Simulation summary

Formula & Space group & System & Theory & Remark & Result \\
\hline
reaction Pt(CH3)2(Cp)* → Pt(CH3)(Cp)* + CH3* on Si-terminated PtSi(011) (axes b < a < c) & - & - & harmonic transition-state theory on optB88-vdW//rev-vdW-DF2 & the same calculation in rev-vdW-DF2 missed its lab check on barriers & log10 of the forward rate constant in s⁻¹ at 200 °C 7.4; log10 of the forward rate constant in s⁻¹ at 300 °C 8.3; log10 of the forward rate constant in s⁻¹ at 400 °C 8.9 \\
surface reaction CH$_3$OH* → CH$_2$OH* + H* on the (111) face of rhodium at an initial methylcyclopentadienyl (MeCp) coverage of 1.9 nm⁻² & - & supercell area of 1.57 nm² & harmonic transition-state theory on r²SCAN+rVV10//rev-vdW-DF2 & the same calculation in rev-vdW-DF2 missed its lab check on clean surfaces' barriers; the slab's lower magnetic state isn't used & log10 of the forward rate constant in s⁻¹ at 200 °C 7.0; log10 of the forward rate constant in s⁻¹ at 300 °C 7.8; log10 of the forward rate constant in s⁻¹ at 400 °C 8.3; log₁₀(k_−1/s⁻¹), reverse step, per site with θ = 1 for each reacting adsorbate, T = 300 °C 6.5 \\
Ta(NtBu)(NEt2)3 adsorbed on Si(110), with one H on each top Si atom & - & coverage 0.60 per nm², intact & r²SCAN+rVV10 & not checked against measurements & E$_{slab}$+ads − E$_{slab}$ − E$_{ads}$,free -0.80 eV \\
the aqueous equilibrium [Ce(NO3)(H2O)7]²⁺ ⇌ [Ce(NO3)(OH)(H2O)6]⁺ + H⁺ & - & ligand, in any protonation state: nitrate & r²SCAN-D4/SMD//B3LYP-D4 with 12 explicit outer waters & the same calculation in ωB97M-V/SMD missed its lab check; the method's mean absolute error on like measurements is 2.6 log units; Ce's f orbital was held fixed, which can move it by several kJ/mol & acid dissociation constant (pKa) at 25 °C 7.5 \\
surface-fluorinated α-Al$_2$O$_3$(0001), 15.3 F nm⁻² & - & reaction Al(CF3COO)2* + F* → Al vacancy + AlF(CF3COO)2(g) at a top Al atom (originally bonded to 3 O and 3 F), 1.37 nm² supercell & HSE06-D3(BJ)//r²SCAN+rVV10 & not checked against measurements; a state may be metastable & etch product desorption energy 2.74 eV \\
single Ge atom adsorbed on monolayer MoTe$_2$ & - & - & r²SCAN+rVV10 & not checked against measurements; functionals disagree on its spin & adatom binding energy relative to the free atom (negative = bound) -1.326 eV \\
dititanium nitride (Ti$_2$N) & P4$_2$/mnm & cleavage along the (001) plane, anti-rutile-type structure, cut between atomic planes 1.51 Å apart, with Ti and N outermost on both sides & r2SCAN meta-GGA & r2SCAN probably overstates the clean faces' magnetism & unrelaxed E$_{sep}$ (opening δ = 1.4 Å) 4.942 J m-2; unrelaxed E$_{sep}$ (opening δ = 1.9 Å) 5.649 J m-2; unrelaxed E$_{sep}$ (opening δ = 2.6 Å) 6.002 J m-2; unrelaxed E$_{sep}$ (opening δ = 3.6 Å) 6.193 J m-2; unrelaxed W$_{sep}$ at large separation 6.277 J m-2 \\
a single Fe adatom at an A step (with a square microfacet) of Ir(111) & - & - & transition-state theory on RPBE with r²SCAN+rVV10's prefactor & the same calculation in r2SCAN+rVV10 missed its lab check on barriers; the prefactor is assumed, and may be tenfold off & push-out rate per path for descending the step at 25 °C 0.058 s⁻¹; push-out rate per path for descending the step at 100 °C 33 s⁻¹; push-out rate per path for descending the step at 250 °C 46000 s⁻¹; push-out rate per path for descending the step at 400 °C 2.5e+06 s⁻¹ \\
pristine cobalt (0001) substrate & - & surface Co atom (bonded to 9 Co, and to O of the adsorbate; 0.1 Å above the adsorbate-free surface's top heavy atom; one of 2 alike) beside the adsorbed product of the step OH* → O* + H* (earlier: OH is adsorbed alone), adsorbed at an areal density of 1.19/nm² & r²SCAN+rVV10 & the product may have lower forms & shortest Co–Co bond length 2.42 Å; longest Co-Co bond distance 2.56 Å; Co(surface)-O(adsorbate) bond distance 1.85 Å \\
gaseous LaCl3(py) & - & name: trichloro(pyridine)lanthanum & ωB97M-V without VV10//ωB97X-D3(BJ) & - & μ 7.76 D \\
molybdenum adatom on the mixed molybdenum–silicon-terminated (103) face of MoSi$_2$ in the C11b structure & - & unreconstructed surface & RPBE & not checked against measurements; its lowest form is Mo on Si's site plus Si adatom; this ideal face wouldn't be stable in equilibrium; may not be converged with the cell's size & effective formation energy, measured from the perfectly stoichiometric bulk crystal at 300 °C 2.03 eV \\
Ga and Y co-doped wurtzite AlN (8.33% and 8.33% of cation sites, respectively) & - & zero stress, single Al$_{40}$Ga$_4$Y$_4$N$_{48}$ SQS, homogeneous polarization switching via the nonpolar h-BN-like phase & r2SCAN meta-GGA & the same calculation in r2SCAN+rVV10 missed its lab check; real films switch at far lower fields & ideal coercive field from the steepest point of the switching energy profile, forward 32.2 MV/cm; E$_c$ (intrinsic, max. path slope, backward) 31.5 MV/cm \\